Q: What does r2SCAN ΔSCF on r2SCAN+rVV10 geometries give for a C atom (bonded to N and 2 C; C-N 1.37 Å, C-C 1.39 to 1.40 Å) of intact adsorbed benzotriazole on dried amorphous SiO2 surface with strained, exposed Si and a free OH density of 1.4 nm⁻² (adsorption density 0.69 nm⁻²) (remark: its lab check passed, but had no case like this; one small patch, and a learned potential made the glass; the surface is metastable, as it has a lower form)?
A: The binding energy E_b of the carbon 1s level with respect to the vacuum level of the surface without adsorbates (calibrated to one measured line) is 293.13 eV.

Q: What does transition-state theory with Eckart tunneling on r2SCAN-D4//ωB97X-D3(BJ) give for the gas-phase reaction RuCp2 + Si(NH2)4 → Ru(NHSi(NH2)3)Cp + CpH (second reactant: a molecular model of an amino group; surface modeled: silicon nitride) (remark: not checked against measurements; another of the model's groups binds in the highest saddle, which may lie too low)?
A: The log10 rate constant (cm3 molecule-1 s-1, 100 °C, high-P limit) is -38.4, the log10 rate constant (cm3 molecule-1 s-1, 200 °C, high-P limit) is -33.4, the log10 rate constant (cm3 molecule-1 s-1, 300 °C, high-P limit) is -30.1 and the log10 rate constant (cm3 molecule-1 s-1, 400 °C, high-P limit) is -27.8.

Task: estimate the CCSD(T)//ωB97X-D3(BJ) result for gaseous HfF2(NH2) (name: amidodifluorohafnium) (remark: not checked against measurements).
Answer: vertical ionisation energy (VIE) 7.38 eV, IE_ad 7.19 eV, EA_vert 0.87 eV, electron affinity (adiabatic) 0.93 eV and VDE of the anion 1.17 eV

Q: What does r2SCAN+rVV10//rev-vdW-DF2 give for the dissociation of adsorbed SiH(CH3)2 into adsorbed Si(CH3)2 and H on Ir(111) (remark: not checked against measurements)?
A: The ΔE of reaction with adsorbates at infinite separation is -1.27 eV.

Task: estimate the r2SCAN meta-GGA result for an In atom (neighbours O at 2.05, 2.11, 2.14, 2.15 and 2.38 Å; nearest metal In at 3.25 Å; 5.52 Å from the defect) at an O vacancy (charge +1; the missing O was bonded to 4 In; nearest metals In at 2.2 Å, In at 2.2 Å, In at 2.3 Å, In at 2.3 Å and Ga at 3.8 Å) in amorphous In-Ga-Zn oxide (In:Ga:Zn = 3:1:1) (remark: a learned potential made the glass; it may ionize in a larger cell; this form is never the stable one in HSE06).
Answer: s-channel spin population in the atom's projector augmented-wave sphere 0.003 electrons, p spin population ρ_p inside the atom's PAW sphere 0.001 electrons and d component of the site-projected spin magnetisation (PAW sphere) 0.000 electrons

Task: estimate the r2SCAN+rVV10 result for acetylacetone (enol) adsorbed on diamond(100)-(2×1), with one H on each dimer atom (coverage 0.99 per nm², intact).
Answer: E_def(surface) 0.00 eV, deformation energy of the adsorbate 0.00 eV, E_int between the deformed adsorbate and surface -0.49 eV and non-local van der Waals contribution to the adsorption energy -0.37 eV

Task: estimate the r2SCAN-D4//PBE0-D3(BJ) result for the gas-phase reaction IrI4 → IrI3 + I (remark: not checked against measurements; a ground state's spin is unsure).
Answer: bond dissociation enthalpy (BDE) at 298 K 169.6 kJ/mol

Q: What does rev-vdW-DF2//r2SCAN+rVV10 give for the removal of one surface atom as H2O(g) on initially pristine α-Al2O3(0001) with HBr adsorbed at 7.3 nm⁻² (1.37 nm^2 surface supercell) (remark: not checked against measurements; a rebuilt layer, which a real surface needn't reach; an upper bound)?
A: The ΔE_removal at the most favorable site found, with any ligands drawn from the surface is 1.92 eV.